At the DFT-r2SCAN level, NaAgCl2 (10-14) (R-3m) shows an ionization energy of 5.93 eV.
At the DFT-r2SCAN level, X1-lutetium monosilicate (1 0 0) shows an ionization energy of 6.11 eV.
At the DFT-r2SCAN level, the (102) surface of Li2Ca4SiTe3 (Pmmn) shows an ionization energy of 2.90 eV.
According to r²SCAN+rVV10, polonium(IV) oxide (1 1 0) (Fm-3m) has an ionization energy of 5.13 eV.
At the DFT-r2SCAN level, neodymium oxyorthosilicate (2 0 -1) (C2/c) (remark: 4f levels left out) shows an ionization energy of 6.21 eV.
At the DFT-r2SCAN level, Ge2S3 (0001) (P-31m) shows an ionization energy of 6.70 eV.
According to DFT-r2SCAN, orthorhombic calcium titanium trioxide (1 0 0) (Pnma) has an ionization energy of 6.41 eV.
According to DFT-r2SCAN, ordered In0.5Ga0.5N (1 1 0) (Pmc21) has an ionization energy of 5.38 eV.
At the DFT-r2SCAN level, Ba4CaZnSe2O12 (10-17) (R-3m) shows an ionization energy of 4.86 eV.
At the DFT-r2SCAN level, stannite Cu2HgSnSe4 (0 0 1) shows an ionization energy of 5.02 eV.
According to DFT-r2SCAN, Cu2BeGeS4 (0 0 1) (I-42m) has an ionization energy of 4.70 eV.
At the r²SCAN+rVV10 level, the (001) surface of VO2F·H2O (P21) shows an ionization energy of 7.80 eV.
According to DFT-r2SCAN, Li4Ca3Si2N6 (0 1 0) (C2/m) has an ionization energy of 2.94 eV.
According to DFT-r2SCAN, the (110) surface of CuInGaO4 (P2/m) has an ionization energy of 5.43 eV.
At the DFT-r2SCAN level, ordered Mg0.25Cd0.25Zn0.5S (1 0 2) (I-42m) shows an ionization energy of 6.42 eV.
At the DFT-r2SCAN level, CsCuAl2Se4 (1 0 0) (Ima2) shows an ionization energy of 3.05 eV.